Simulation summary

Q: What does r2SCAN give for AuRb$_{3}$H$_{4}$ (Pmmn)?
A: The m$_{e}$* is 0.47 m_0.

Q: What does r2SCAN+rVV10 give for HgTlRbBr$_{4}$ (P2$_{1}$/m)?
A: The m$_{e}$* is 1.30 m_0.

Q: What does r2SCAN give for Hg$_{2}$PbTeO$_{6}$ (R-3)?
A: The m$_{e}$* is 0.48 m_0.

Q: What does r2SCAN+U give for Ca3ZnMnO6 (R-3c)?
A: The m$_{e}$* is 5.10 m_0.

Task: estimate the r2SCAN result for In$_{3}$PtNa$_{3}$O$_{8}$ (R-3m).
Answer: m$_{e}$* 0.39 m_0

Q: What does r2SCAN+U give for MoBa$_{3}$NaO$_{6}$ (C2/c)?
A: The m$_{e}$* is 1.60 m_0.

Q: What does r2SCAN+U give for IrNiAcO$_{6}$ (P312)?
A: The m$_{e}$* is 2.50 m_0.

Q: What does r2SCAN give for PaMgSrN$_{3}$ (P2$_{1}$/m)?
A: The m$_{e}$* is 3.10 m_0.

Q: What does r2SCAN+rVV10 give for C$_{20}$H$_{12}$F$_{4}$N$_{2}$ (P2$_{1}$/c)?
A: The m$_{e}$* is 6.40 m_0.

Q: What does r2SCAN+rVV10 give for LuBr$_{2}$Cl (C2)?
A: The m$_{e}$* is 0.96 m_0.

Q: What does r2SCAN+rVV10 give for NaCaCl3 (R-3)?
A: The m$_{e}$* is 0.44 m_0.

Task: estimate the r2SCAN result for PbAs$_{2}$O$_{6}$ (P6$_{3}$/mcm).
Answer: m$_{e}$* 0.39 m_0

Task: estimate the r2SCAN result for CuSr$_{2}$O$_{2}$Se (P4/mmm).
Answer: m$_{e}$* 1.00 m_0

Q: What does r2SCAN+rVV10 give for Pr4N2Te3 (Pnma)?
A: The m$_{e}$* is 0.89 m_0.

Q: What does r2SCAN+U give for CaVSi2O7 (C2)?
A: The m$_{e}$* is 8.20 m_0.

Task: estimate the r2SCAN+rVV10 result for Cs2NpBr5Cl (I4mm).
Answer: m$_{e}$* 12.00 m_0

Task: estimate the r2SCAN result for NiInCr4Se8 (F-43m).
Answer: m$_{e}$* 0.76 m_0

Q: What does r2SCAN give for erbium oxyhydroxide (P2$_{1}$/m)?
A: The m$_{e}$* is 0.46 m_0.

Q: What does r2SCAN+rVV10 give for SbAsO4 (P21/m)?
A: The m$_{e}$* is 0.96 m_0.

Task: estimate the r2SCAN+U result for ULiRbBr$_{6}$ (P-31c).
Answer: m$_{e}$* 26.00 m_0

Q: What does r2SCAN+U give for TiCoF$_{6}$ (R-3)?
A: The m$_{e}$* is 42.00 m_0.

Q: What does r2SCAN+U give for VKCl$_{2}$F (P4/mmm)?
A: The m$_{e}$* is 1.60 m_0.

Q: What does r2SCAN+rVV10 give for NpO$_{2}$I (P2$_{1}$/m)?
A: The m$_{e}$* is 5.10 m_0.

Task: estimate the r2SCAN+U+rVV10 result for Mo$_{2}$WO$_{8}$ (C2/m).
Answer: m$_{e}$* 2.60 m_0